Crystal  Symmetry  System  Functional  Remark  Result
Cu-Ag compound CuAg₆  R3̄m, #166  P = 10 GPa  DFT-r2SCAN  -  density of states N(E) averaged over approximately E_F ± 0.2 eV 0.266 states/eV per atom
TiB2  R-3m  -  DFT-r2SCAN  -  density of states N(E) averaged over approximately E_F ± 0.2 eV 0.327 states/eV per atom
Y3Sb2Te  P-3m1  -  DFT (LDA)  -  density of states N(E) averaged over approximately E_F ± 0.2 eV 0.285 states/eV per atom
ordered Hf₀.₂₅Ti₀.₇₅Si  Pmmm, #47  [100] axis strained uniaxially by -2%  vdW-DF-cx  -  density of states N(E) averaged over approximately E_F ± 0.2 eV 0.579 states/eV per atom
Ca-Pt compound Ca₂Pt  Fm3̄m, #225  -  DFT-HSE06  -  density of states N(E) averaged over approximately E_F ± 0.2 eV 0.242 states/eV per atom; average band velocity magnitude at E_F 5.557 10⁵ m/s
Nb₃SnGe₅ (niobium tin germanide)  C2, #5  at the lattice parameters of V₃SnGe₅  HISS+SOC  -  density of states N(E) averaged over approximately E_F ± 0.2 eV 0.301 states/eV per atom
MgZnSe2  P4/mmm  -  DFT-PBEsol  -  density of states N(E) averaged over approximately E_F ± 0.2 eV 0.287 states/eV per atom; average band velocity magnitude at E_F 3.176 10⁵ m/s; Hill shear modulus 40.21 GPa; polycrystalline Young's modulus (Hill) 101.9 GPa; stiffness matrix element C11 125.1 GPa; stiffness matrix element C12 47.86 GPa
NiAgBr₆ (nickel silver bromide)  C2/m, #12  -  optB88-vdW  -  density of states N(E) averaged over approximately E_F ± 0.2 eV 0.745 states/eV per atom
Nb₃Te₂ (niobium telluride)  I4/mmm, #139  [110] axis strained uniaxially by +1.5%  r2SCAN+rVV10  -  density of states N(E) averaged over approximately E_F ± 0.2 eV 0.480 states/eV per atom
Ti₂CrIr₂NiAl₂  P4̄m2, #115  at the lattice parameters of Ti₂CrIr₂NiGa₂  BEEF-vdW  -  density of states N(E) averaged over approximately E_F ± 0.2 eV 0.552 states/eV per atom; electron spin polarization in an energy window around E_F -30.74 %; maximum local spin moment 1.616 Bohr magnetons
BaGa₂SnO₆ (barium gallium tin oxide)  P4/mmm, #123  -  DFT (LDA)  -  density of states N(E) averaged over approximately E_F ± 0.2 eV 0.390 states/eV per atom
Ru-Co-Ni compound Ru₄CoNi₃  Imm2, #44  -  DFT-r2SCAN  -  density of states N(E) averaged over approximately E_F ± 0.2 eV 1.048 states/eV per atom; electron spin polarization in an energy window around E_F 8.52 %; Hill shear modulus 108.8 GPa; polycrystalline Young's modulus (Hill) 287.6 GPa; maximum local spin moment 1.782 Bohr magnetons; ν_VRH 0.322
Fe-Pd-Ni compound FePd₄Ni₄  I4/mmm, #139  -  BEEF-vdW  -  density of states N(E) averaged over approximately E_F ± 0.2 eV 1.025 states/eV per atom; electron spin polarization in an energy window around E_F -71.97 %; maximum local spin moment 3.143 Bohr magnetons
Fe-Ir-Al compound FeIr₂Al₃  P4/mmm, #123  -  optB88-vdW  doubtful: the average over energy may be far from the value at the Fermi level itself, and can even change the other way  density of states N(E) averaged over approximately E_F ± 0.2 eV 0.510 states/eV per atom
MgLa₂C₂ (magnesium lanthanum carbide)  I4/mmm, #139  -  OFR2  -  density of states N(E) averaged over approximately E_F ± 0.2 eV 0.794 states/eV per atom
ordered IrGe₀.₄Si₀.₆  P2/m, #10  P = 4.5 GPa  DFT (LDA)  -  density of states N(E) averaged over approximately E_F ± 0.2 eV 0.348 states/eV per atom
Sr₂WO₄ (strontium tungsten oxide)  I4/mmm, #139  under biaxial strain of +3% in the (100) plane  vdW-DF3-opt2  -  density of states N(E) averaged over approximately E_F ± 0.2 eV 0.315 states/eV per atom; E_strain 15.63 meV/atom; mean in-plane stress σ_∥ (positive = tensile) 5.914 GPa
Ni-In compound Ni₄In  Imma, #74  -  TASK  -  density of states N(E) averaged over approximately E_F ± 0.2 eV 0.823 states/eV per atom; electron spin polarization in an energy window around E_F -51.82 %; maximum local spin moment 0.508 Bohr magnetons
Na-In compound NaIn₃  Pm3̄m, #221  -  DFT-r2SCAN  doubtful  density of states N(E) averaged over approximately E_F ± 0.2 eV 0.509 states/eV per atom; average band velocity magnitude at E_F 9.506 10⁵ m/s
Mg-Rh-Cu compound Mg₅RhCu  P4/mmm, #123  at the lattice parameters of Mg₅RhAg  DFT-PBEsol  -  density of states N(E) averaged over approximately E_F ± 0.2 eV 0.434 states/eV per atom; Hill shear modulus 25.34 GPa; polycrystalline Young's modulus (Hill) 65.25 GPa; stiffness matrix element C11 91.88 GPa; stiffness matrix element C12 22.36 GPa; stiffness matrix element C13 42.09 GPa
Cu-Pb compound Cu₃Pb  Pmmn, #59  -  MS-PBEl  -  density of states N(E) averaged over approximately E_F ± 0.2 eV 0.290 states/eV per atom
Hf-Fe-Al compound HfFeAl₅  P4/mmm, #123  -3.6% (110) biaxial strain, out-of-plane dimension fixed  rVV10  doubtful: the average over energy may be far from the value at the Fermi level itself, and can even change the other way  density of states N(E) averaged over approximately E_F ± 0.2 eV 0.372 states/eV per atom
Hf5Mo2  I4/mmm  -  DFT-HSE06  -  density of states N(E) averaged over approximately E_F ± 0.2 eV 0.914 states/eV per atom
Lu₂BiO₂ (lutetium bismuth oxide)  I4/mmm, #139  -  DFT-HSE06  -  density of states N(E) averaged over approximately E_F ± 0.2 eV 0.087 states/eV per atom
Cr-Ir compound CrIr₇  Fm3̄m, #225  under biaxial strain of +1.5% in the (111) plane  DFT-HSE06  -  density of states N(E) averaged over approximately E_F ± 0.2 eV 0.693 states/eV per atom; electron spin polarization in an energy window around E_F 4.84 %; maximum local spin moment 3.131 Bohr magnetons; E_strain 14.80 meV/atom; mean in-plane stress σ_∥ (positive = tensile) 10.78 GPa
La2Mg5Zn3  C2  -  DFT-r2SCAN  -  density of states N(E) averaged over approximately E_F ± 0.2 eV 0.711 states/eV per atom
Zr-W-Au compound Zr₂WAu  P4/mmm, #123  -  DFT-r2SCAN  -  density of states N(E) averaged over approximately E_F ± 0.2 eV 0.732 states/eV per atom; average band velocity magnitude at E_F 4.380 10⁵ m/s; Hill shear modulus 45.06 GPa; polycrystalline Young's modulus (Hill) 123.1 GPa; stiffness matrix element C11 230.8 GPa; stiffness matrix element C12 131.4 GPa
Au-Cd compound Au₅Cd  P6̄2m, #189  at the lattice parameters of Au₅Zn  DFT-PBEsol  -  density of states N(E) averaged over approximately E_F ± 0.2 eV 0.273 states/eV per atom
Zn₂GeVAs₄  I4̄2m, #121  -  DFT-PBEsol  not the ground state  density of states N(E) averaged over approximately E_F ± 0.2 eV 0.258 states/eV per atom; electron spin polarization in an energy window around E_F 86.70 %; maximum local spin moment 1.033 Bohr magnetons
Zr₂Si (zirconium silicide)  P4/nmm, #129  -  rMS-RPBEl  -  density of states N(E) averaged over approximately E_F ± 0.2 eV 0.641 states/eV per atom
Ge₂SiC  R3m, #160  -  DFT-PBEsol  -  density of states N(E) averaged over approximately E_F ± 0.2 eV 0.198 states/eV per atom; Hill shear modulus 48.02 GPa; polycrystalline Young's modulus (Hill) 123.8 GPa; stiffness matrix element C11 141.6 GPa; stiffness matrix element C12 48.13 GPa; stiffness matrix element C13 75.87 GPa
AuNiSn  P-62m  -  DFT-HSE06  -  density of states N(E) averaged over approximately E_F ± 0.2 eV 0.429 states/eV per atom